A Se_{In}^{0} center (site 3 of 4) in In4TeSe2S (P3m1) (supercell size: 32 atoms, reference: pure elements) was studied in PBE+D3(BJ), where its formation energy equals 1.24 eV. A B_{P}^{0} center in zinc blende boron phosphide (F-43m) (54-atom supercell, B-rich conditions) was studied in DFT-r2SCAN (remark: doubtful), where its formation energy equals 2.49 eV. A Va_{Ta}^{0} center in tantalum pentoxide (Ta2O5) (Cmmm) (28-atom supercell, Ta-rich conditions) was studied in MACE-MPA-0 (machine-learned potential), where its formation energy equals 13.10 eV. A Va_{B}^{0} center (site 1 of 2) in LiB4Ge (Pmmm) (supercell size: 24 atoms, reference: pure elements) was studied in DFT (LDA) (remark: doubtful: it includes the strain energy of another functional's geometry), where its formation energy equals 1.32 eV.